Computed values

Compound  Space group  Theory  Plasma energy ħω_p [eV]  rms band velocity at the Fermi level [×10⁵ m/s]  Figure of merit ρ0λ [×10⁻¹⁶ Ω m²]  Minimum plasma energy ħω_p [eV]  Maximum plasma energy ħω_p [eV]  Resistivity × MFP along the best axis [×10⁻¹⁶ Ω m²]
Ca5Ag  C2/m  r²SCAN  2.71  3.63  29.0  2.42  2.85  24.9